Computed values

Formula, Case, Functional, ⁶⁹Ga quadrupolar coupling constant C_Q [MHz], net spin within the atom's Voronoi cell [electrons]
monoclinic gallium oxide, "Tc atom occupying a Ga lattice site, charge +1, spin 3/2, on the Ga site with 6 O at a mean 2.00 Å, about Cs symmetry, nucleus: Ga with 6 O at 1.91 to 2.13 Å, 3.14 Å from the atom with the most spin, mean of 2 alike", r2SCAN on HSE06 geometries, 11.2, 0.007
alpha-gallium nitride, "Mn–F complex (MnGa–FN), charge -1, spin 5/2, about C1 symmetry, nucleus: Ga with 4 N at 1.92 to 1.95 Å, 3.24 Å from the atom with the most spin", DD-PBE0 on HSE06 geometries, -9.25, 0.009